Computed values

1. ordered Mg0.5Cd0.25Zn0.25O (P3m1, no. 156), biaxially strained by +1.2% in the (0001) plane: HISS CBM effective mass 0.41 m_e
2. Cu1 Li7 (Cmmm, no. 65), lattice fixed to that of Ag7Cu: PBEsol density of states within about 0.2 eV of the Fermi energy 0.417 states/eV per atom, modulus of rigidity (Hill average) 7.05 GPa, VRH-averaged elastic modulus E 19.19 GPa, Poisson's ratio (Hill) 0.361, longitudinal sound velocity v_l (polycrystalline) 4.730 km s⁻¹, shear sound speed (polycrystalline) 2.204 km s⁻¹
3. tetragonal AgGaS2: RS-DDH calculated direct band gap 2.177 eV; vs lab value: band gap 2.76 eV (298 K)
4. CaLaMn4As4 (P4/mmm): HSE06 elastic constant C44 -15.55 GPa, largest atomic spin magnetic moment 4.415 μ_B
5. Au1 Mg1 Pt1 Ta1 (P4/nmm, no. 129): r²SCAN calculated E_gap 0.00 eV
6. ordered AgBa0.5Sr0.25Ca0.25Bi (C2/m, no. 12): SevenNet-0 (machine-learned potential) formation energy -0.64 eV per atom
7. Mg1 Mn3 Ni3 Y5 (Imm2, no. 44): r²SCAN (remark: doubtful: it includes the strain energy of another functional's geometry) formation energy -0.04 eV per atom
8. Al1 B1 N1 P1 (C2/m, no. 12), external pressure of 5 GPa: revM06 calculated direct band gap 3.831 eV
9. Co4 Mo1 Pt1 (F-43m, no. 216), biaxially strained by +3% in the (001) plane: LDA (remark: doubtful) V/N 11.7 A^3/atom
10. As2 Cd1 Cu2 Sr1 (P-3m1, no. 164): HSE06 (remark: doubtful: it includes the strain energy of another functional's geometry) formation energy -0.51 eV per atom
11. B12 Pu1 (Fm-3m, no. 225): r2SCAN+SOC net magnetic moment μ 0.32 μ_B/atom
12. ordered PbS0.2Se0.6Te0.2 (I4mm, no. 107): MACE-MPA-0 (machine-learned potential) lowest q = 0 optical phonon frequency ν_opt (minus sign if imaginary) -62.58 1/cm
13. TlSe-type TlInS2 (I4/mcm, no. 140): HSE06@PBE calculated E_gap 1.42 eV; vs lab value: TlInS2 (C2/c): band gap 2.2 eV (indirect)
14. La1 S4 V1 (I41/a, no. 88): r²SCAN formation energy -1.46 eV per atom
15. Cu2Bi2ZrO4SeS (Cmcm): PBEsol formation energy -1.47 eV per atom
16. Cl8 Pb1 Sr1 Zn2 (I-4, no. 82): PET-OMat-S (machine-learned potential) formation energy -1.66 eV per atom
17. Ag8 Sn1 (I4/mmm, no. 139): PBEsol formation energy -0.02 eV per atom
18. Cd2SnO4 (Fddd): r²SCAN formation energy -1.38 eV per atom
19. As1 La2 O8 P1 (I-4, no. 82): HSE06 calculated direct band gap 6.562 eV
20. ordered NiGe0.5Si0.5 (Pmc21, no. 26): rSCAN calculated E_gap 0.00 eV
21. Nb1 W1 Zr10 (P-1, no. 2): r²SCAN density of states within about 0.4 eV of the Fermi energy 1.319 states/eV per atom
22. C4 Cu4 Lu3 Y1 (Amm2, no. 38): r2SCAN+D3(BJ) configurational energy (I-42m ordering taken as zero) 0.028 meV per atom
23. Be1 Se2 Te3 Zn4 (R3m, no. 160): SevenNet-0 (machine-learned potential) formation energy -0.54 eV per atom
24. Cu2 Fe3 Ni3 (Cmmm, no. 65): TM density of states within about 0.2 eV of the Fermi energy 0.700 states/eV per atom, spin polarization near E_F -55.21 %, largest atomic spin magnetic moment 2.833 μ_B